First-principles data

monoclinic F4K2O2W [C2/m] by SCAN+rVV10 -> E_f -2.8 eV/atom
orthorhombic GaN5Sc4 [Immm] by r²SCAN -> E_f -1.8 eV/atom
rhombohedral double perovskite Ba2BiO6Ta by PBEsol -> E_f -2.6 eV/atom
Mg3CdF8 [Immm] by PBEsol -> E_f -3.2 eV/atom
CsAgSi2 [P42/mmc] by vdW-DF2 -> E_f 0.3 eV/atom
orthorhombic O4SiSn [Cmmm] by RPA@r²SCAN -> E_f -2.3 eV/atom
triclinic AgBi3S6 [P-1] by r²SCAN+D3(BJ) (remark: doubtful: it includes the strain energy of another functional's geometry) -> E_f -0.3 eV/atom
tetragonal AgS2Tl [P-4m2] by HSE06 -> E_f -0.2 eV/atom
monoclinic As4CdSr4Zn [Cm] by vdW-DF2 -> E_f -1.0 eV/atom
SrCa5Ge2O2 [I4/mmm] by MACE-MPA-0 (machine-learned potential) -> E_f -1.6 eV/atom
orthorhombic Mg2STe3Zn2 [Pmm2] by LDA (remark: doubtful: it includes the strain energy of another functional's geometry) -> E_f -0.7 eV/atom
orthorhombic Ca2O4Pd [Cmmm] by HSE06 -> E_f -2.0 eV/atom